Computed values

[LAK on r²SCAN geometries] a-InGaZnO (In:Ga:Zn = 5:1:3), O atom (bonded to 2 In and 2 Zn; 3.59 Å from the defect) at interstitial H (charge +1; as a hydroxyl; nearest metals Zn at 2.2 Å, Ga at 2.5 Å, In at 2.7 Å, In at 2.7 Å and In at 2.7 Å) (remark: such values missed their lab check; a learned potential made the glass; the structure isn't a minimum in HSE06): ¹⁷O NMR quadrupolar coupling parameter C_Q = -1.78 MHz
[LAK on r²SCAN geometries] amorphous Ga-Zn mixed oxide with a molar Ga-to-Zn ratio of 1:2, O atom (bonded to 1 Ga and 2 Zn; 3.15 Å from the defect) at interstitial H (charge -1; as a hydroxyl; nearest metals Ga at 2.3 Å, Ga at 2.5 Å, Ga at 2.6 Å, Zn at 3.1 Å and Zn at 3.1 Å) (remark: such values missed their lab check; a learned potential made the glass; metals trap two of the electrons, and in HSE06 such forms are almost never as stable as charge +1): ¹⁷O NMR quadrupolar coupling parameter C_Q = 4.31 MHz
[r²SCAN with semicore states] amorphous In-Ga-Zn oxide (In:Ga:Zn = 3:1:2), O atom (bonded to 2 In and 1 Ga at 1.87 to 2.17 Å), defect-free, quenched sample 4 (remark: such values missed their lab check; a learned potential made the glass): ¹⁷O NMR quadrupolar coupling parameter C_Q = 5.53 MHz
[LAK on r²SCAN geometries] low-density amorphous structure of InGaZnO4 at 4.75 grams per cubic centimetre, O atom (bonded to 2 Ga and 1 Zn at 1.83 to 1.99 Å) (the higher in coupling of 2 such), sample 4, generated by quenching, no defect introduced (remark: such values missed their lab check; a learned potential made the glass): ¹⁷O NMR quadrupolar coupling parameter C_Q = 4.69 MHz
[r2SCAN] amorphous In-Zn mixed oxide with a molar In-to-Zn ratio of 1:3, O atom (bonded to 4 Zn; 2.72 Å from the defect) at interstitial H (charge -1; as H on metal; nearest metals Zn at 1.7 Å, Zn at 1.7 Å, Zn at 2.5 Å, Zn at 2.7 Å and Zn at 2.8 Å) (remark: such values missed their lab check; a learned potential made the glass; usually not the lowest form at this charge): ¹⁷O NMR quadrupolar coupling parameter C_Q = -1.41 MHz, EFG asymmetry parameter η = 0.88
[HSE06 on r²SCAN geometries] a-InGaZnO (In:Ga:Zn = 1:2:1), O atom (bonded to 2 In and 1 Ga; 3.45 Å from the defect) at an O vacancy (charge +2; the missing O was bonded to 3 In; nearest metals In at 2.3 Å, In at 2.5 Å, In at 2.7 Å, Ga at 3.3 Å and Ga at 3.9 Å) (remark: such values missed their lab check; a learned potential made the glass): ¹⁷O NMR quadrupolar coupling parameter C_Q = 5.87 MHz
[LAK on r²SCAN geometries] a-InGaZnO (In:Ga:Zn = 2:1:1), O atom (bonded to 2 In and 1 Ga at 1.87 to 2.23 Å), sample 1, generated by quenching, no defect introduced (remark: such values missed their lab check; a learned potential made the glass): ¹⁷O NMR quadrupolar coupling parameter C_Q = 3.78 MHz
[LAK on r²SCAN geometries] a-InGaZnO (In:Ga:Zn = 2:1:2), O atom (bonded to 1 In and 3 Ga; 3.28 Å from the defect) at interstitial H (charge -1; as H on metal; nearest metals In at 1.8 Å, In at 2.0 Å, In at 3.0 Å, Ga at 3.0 Å and Zn at 3.2 Å) (remark: such values missed their lab check; a learned potential made the glass; usually not the lowest form at this charge): ¹⁷O NMR quadrupolar coupling parameter C_Q = -1.85 MHz
[HSE06 on r²SCAN geometries] amorphous Ga-Zn mixed oxide with a molar Ga-to-Zn ratio of 5:1, O atom (bonded to 2 Ga and 1 Zn; 3.90 Å from the defect) at an O vacancy holding one H (charge +1; as H on metal; the missing O was bonded to 3 Ga; nearest metals Ga at 1.8 Å, Ga at 2.2 Å, Ga at 2.4 Å, Ga at 3.3 Å and Ga at 3.5 Å) (remark: such values missed their lab check; a learned potential made the glass; the sign means little, as η is near 1): ¹⁷O NMR quadrupolar coupling parameter C_Q = -5.24 MHz
[HSE06 on r²SCAN geometries] amorphous In-Ga oxide (In:Ga = 1:5), O atom (bonded to 3 Ga; 2.79 Å from the defect) at interstitial H (charge -1; as H on metal; nearest metals Ga at 1.6 Å, In at 2.5 Å, Ga at 3.0 Å, Ga at 3.2 Å and Ga at 3.5 Å) (remark: such values missed their lab check; a learned potential made the glass; usually not the lowest form at this charge): ¹⁷O NMR quadrupolar coupling parameter C_Q = 5.85 MHz
[HSE06 on r²SCAN geometries] a-InGaZnO (In:Ga:Zn = 2:2:1), O atom (bonded to 2 In and 1 Ga at 1.78 to 2.17 Å), sample 7, generated by quenching, no defect introduced (remark: such values missed their lab check; a learned potential made the glass): ¹⁷O NMR quadrupolar coupling parameter C_Q = 4.92 MHz
[HSE06 on r²SCAN geometries] a-InGaZnO (In:Ga:Zn = 1:1:2), O atom (bonded to 2 In and 3 Zn; to 2 In and 2 Zn without the defect; 3.08 Å from the defect) at an O vacancy holding one H (charge +1; as H on metal; the missing O was bonded to 1 In and 2 Zn; nearest metals Zn at 1.8 Å, In at 2.0 Å, Zn at 2.8 Å, Zn at 2.9 Å and Zn at 3.0 Å) (remark: such values missed their lab check; a learned potential made the glass): ¹⁷O NMR quadrupolar coupling parameter C_Q = 2.31 MHz
[LAK on r²SCAN geometries] amorphous Ga2O3, O atom (bonded to 3 Ga; 2.36 Å from the defect) at an O vacancy holding two H (charge 0; as two H on metals; the missing O was bonded to 3 Ga; nearest metals Ga at 1.8 Å, Ga at 1.8 Å, Ga at 2.5 Å, Ga at 3.1 Å and Ga at 3.5 Å) (remark: such values missed their lab check; a learned potential made the glass): ¹⁷O NMR quadrupolar coupling parameter C_Q = 6.12 MHz
[LAK on r²SCAN geometries] a-InGaZnO (In:Ga:Zn = 3:1:1), O atom (bonded to 3 In; 3.49 Å from the defect) at interstitial H (charge -1; as H on metal; nearest metals In at 1.9 Å, In at 2.1 Å, In at 2.9 Å, In at 3.2 Å and In at 3.7 Å) (remark: such values missed their lab check; a learned potential made the glass; usually not the lowest form at this charge; includes a lasting rearrangement of the glass): ¹⁷O NMR quadrupolar coupling parameter C_Q = 4.37 MHz
[LAK on r²SCAN geometries] a-InGaZnO (In:Ga:Zn = 5:1:6), O atom (bonded to 2 In and 1 Zn; to 3 In and 1 Zn without the defect; 2.80 Å from the defect) at an O vacancy holding two H (charge 0; as two H on metals; the missing O was bonded to 1 In, 1 Ga and 1 Zn; nearest metals Zn at 1.9 Å, Ga at 1.9 Å, In at 2.3 Å, Zn at 3.4 Å and Zn at 3.5 Å) (remark: such values missed their lab check; a learned potential made the glass): ¹⁷O NMR quadrupolar coupling parameter C_Q = 3.42 MHz
[LAK on r²SCAN geometries] amorphous In-Ga oxide (In:Ga = 1:1), O atom (bonded to 3 Ga; 2.73 Å from the defect) at interstitial H (charge -1; as H on metal; nearest metals Ga at 1.7 Å, In at 2.0 Å, Ga at 2.7 Å, In at 3.3 Å and In at 3.3 Å) (remark: such values missed their lab check; a learned potential made the glass; usually not the lowest form at this charge): ¹⁷O NMR quadrupolar coupling parameter C_Q = 5.31 MHz